r2SCAN+U predicts that BaCu4TiO(PO4)4 [P4/nmm] has a Ba 5p electron count per atom (filled states) of 6.0, an occupied Ba 5p band center relative to the valence band maximum of -10.29 eV, a Cu 3d electron count per atom (filled states) of 9.2, an occupied Cu 3d band center relative to the valence band maximum of -3.24 eV, a Ti 3d electron count per atom (filled states) of 2.0 and an occupied Ti 3d band center relative to the valence band maximum of -3.06 eV. r2SCAN+rVV10 gives C9H7I2Mo [P-1] a Mo 4d electron count per atom (filled states) of 5.1, an occupied Mo 4d band center relative to the valence band maximum of -2.34 eV, a C 2p electron count per atom (filled states) of 3.0, a H 1s electron count per atom (filled states) of 0.7, an occupied H 1s band center relative to the valence band maximum of -7.25 eV and an I 5p electron count per atom (filled states) of 5.2. r2SCAN meta-GGA gives PdTi3Te6 [R-3] a Te 5p electron count per atom (filled states) of 4.4 and an occupied Te 5p band center relative to the Fermi level of -3.30 eV. r2SCAN meta-GGA predicts that Ta2Fe5GaB2 [P4/mbm] has a Ta 5d electron count per atom (filled states) of 3.9, an occupied Ta 5d band center relative to the Fermi level of -3.04 eV, a Fe 3d electron count per atom (filled states) of 6.9, an occupied Fe 3d band center relative to the Fermi level of -2.18 eV, a Ga 4s electron count per atom (filled states) of 1.1 and an occupied Ga 4s band center relative to the Fermi level of -7.55 eV. r2SCAN meta-GGA gives LaAu2Si [Cmcm] a La 5d electron count per atom (filled states) of 2.3, an occupied La 5d band center relative to the Fermi level of -2.94 eV, a La 4f electron count per atom (filled states) of 0.2, an occupied La 4f band center relative to the Fermi level of -2.30 eV, an Au 5d electron count per atom (filled states) of 9.5 and an occupied Au 5d band center relative to the Fermi level of -5.01 eV. r2SCAN+U predicts that FeAlO3 [Pnma] has a Fe 3d electron count per atom (filled states) of 5.7, an occupied Fe 3d band center relative to the valence band maximum of -5.49 eV, an Al 3p electron count per atom (filled states) of 0.7, an occupied Al 3p band center relative to the valence band maximum of -4.27 eV, an O 2p electron count per atom (filled states) of 5.2 and an occupied O 2p band center relative to the valence band maximum of -2.76 eV. r2SCAN meta-GGA gives SrRu2Al10 [Cmcm] a Ru 4d electron count per atom (filled states) of 7.7, an occupied Ru 4d band center relative to the Fermi level of -2.52 eV, an Al 3p electron count per atom (filled states) of 2.2 and an occupied Al 3p band center relative to the Fermi level of -3.71 eV. r2SCAN meta-GGA gives Tb2Ni2Sn [Immm] a Sn 5p electron count per atom (filled states) of 3.2 and an occupied Sn 5p band center relative to the Fermi level of -2.90 eV. r2SCAN meta-GGA gives La3Pd2Al4 [C2/m] an Al 3p electron count per atom (filled states) of 2.0 and an occupied Al 3p band center relative to the Fermi level of -2.08 eV. r2SCAN meta-GGA gives Mg3Ga [I4/mmm] a Ga 4s electron count per atom (filled states) of 1.7, an occupied Ga 4s band center relative to the Fermi level of -6.12 eV, a Ga 4p electron count per atom (filled states) of 3.5 and an occupied Ga 4p band center relative to the Fermi level of -2.62 eV. r2SCAN+rVV10 gives C2H12MoN6O4 [P21/m] a Mo 4d electron count per atom (filled states) of 3.5, an occupied Mo 4d band center relative to the valence band maximum of -3.31 eV, a C 2p electron count per atom (filled states) of 1.8, an occupied C 2p band center relative to the valence band maximum of -6.00 eV, an O 2p electron count per atom (filled states) of 4.8 and an occupied O 2p band center relative to the valence band maximum of -1.75 eV. r2SCAN+rVV10 predicts that AgCuSnTe3 [P21/m] has a Sn 5p electron count per atom (filled states) of 2.1, a Te 5s electron count per atom (filled states) of 1.8, an occupied Te 5s band center relative to the Fermi level of -11.39 eV, a Te 5p electron count per atom (filled states) of 4.4 and an occupied Te 5p band center relative to the Fermi level of -2.96 eV. r2SCAN meta-GGA gives CsNH2SO3 [P21/c] a S 3p electron count per atom (filled states) of 1.3, an occupied S 3p band center relative to the valence band maximum of -6.06 eV, an O 2p electron count per atom (filled states) of 4.9 and an occupied O 2p band center relative to the valence band maximum of -2.53 eV. r2SCAN meta-GGA gives MgZrZn2 [P4/mmm] a Zr 4d electron count per atom (filled states) of 3.9, an occupied Zr 4d band center relative to the Fermi level of -1.67 eV, a Zn 3d electron count per atom (filled states) of 9.9 and an occupied Zn 3d band center relative to the Fermi level of -7.28 eV. r2SCAN meta-GGA predicts that YPtAs [P63/mmc] has an As 4p electron count per atom (filled states) of 3.8 and an occupied As 4p band center relative to the Fermi level of -3.97 eV. r2SCAN meta-GGA gives Hf3Ni3PdAs4 [Pm] a Hf 5d electron count per atom (filled states) of 3.2, an occupied Hf 5d band center relative to the Fermi level of -3.32 eV, a Ni 3d electron count per atom (filled states) of 8.9, an occupied Ni 3d band center relative to the Fermi level of -2.19 eV, a Pd 4d electron count per atom (filled states) of 9.2 and an occupied Pd 4d band center relative to the Fermi level of -3.96 eV. r2SCAN meta-GGA gives Rb3RhO3 [Cmcm] a Rb 4p electron count per atom (filled states) of 5.9, an occupied Rb 4p band center relative to the valence band maximum of -11.67 eV, a Rh 4d electron count per atom (filled states) of 7.4, an occupied Rh 4d band center relative to the valence band maximum of -3.04 eV, an O 2p electron count per atom (filled states) of 5.0 and an occupied O 2p band center relative to the valence band maximum of -3.70 eV. r2SCAN meta-GGA predicts that MnCoSb [Fm-3m] has a Mn 3d electron count per atom (filled states) of 5.6, an occupied Mn 3d band center relative to the Fermi level of -3.06 eV, a Co 3d electron count per atom (filled states) of 8.1, an occupied Co 3d band center relative to the Fermi level of -2.03 eV, a Sb 5s electron count per atom (filled states) of 1.7 and an occupied Sb 5s band center relative to the Fermi level of -10.36 eV. r2SCAN+U+rVV10 predicts that RbTlFeCl4 [P-1] has a Rb 4p electron count per atom (filled states) of 6.0, an occupied Rb 4p band center relative to the valence band maximum of -9.93 eV, a Tl 6s electron count per atom (filled states) of 2.0, an occupied Tl 6s band center relative to the valence band maximum of -3.72 eV, a Tl 6p electron count per atom (filled states) of 0.7 and a Fe 3d electron count per atom (filled states) of 6.2. r2SCAN meta-GGA predicts that MnNiAs [P-62m] has a Mn 3d electron count per atom (filled states) of 5.6, an occupied Mn 3d band center relative to the Fermi level of -3.16 eV, a Ni 3d electron count per atom (filled states) of 8.9, an occupied Ni 3d band center relative to the Fermi level of -2.15 eV, an As 4s electron count per atom (filled states) of 1.7 and an occupied As 4s band center relative to the Fermi level of -12.51 eV. r2SCAN meta-GGA gives Ti8C3ON4 [R-3m] a N 2p electron count per atom (filled states) of 4.2 and an occupied N 2p band center relative to the Fermi level of -5.31 eV. r2SCAN meta-GGA predicts that In4GaSn5 [Cmmm] has a Ga 4p electron count per atom (filled states) of 1.8, an occupied Ga 4p band center relative to the Fermi level of -4.29 eV, a Sn 5s electron count per atom (filled states) of 1.6, an occupied Sn 5s band center relative to the Fermi level of -6.45 eV, a Sn 5p electron count per atom (filled states) of 2.3 and an occupied Sn 5p band center relative to the Fermi level of -3.19 eV. r2SCAN meta-GGA gives Ti4C2SbTe [P-6m2] a Ti 3d electron count per atom (filled states) of 2.9, an occupied Ti 3d band center relative to the Fermi level of -2.59 eV, a C 2p electron count per atom (filled states) of 3.4, an occupied C 2p band center relative to the Fermi level of -3.53 eV, a Sb 5s electron count per atom (filled states) of 1.6 and an occupied Sb 5s band center relative to the Fermi level of -9.98 eV. r2SCAN+rVV10 gives Rb3K3HgBr8 [R-3m] a Br 4p electron count per atom (filled states) of 5.7 and an occupied Br 4p band center relative to the valence band maximum of -0.92 eV.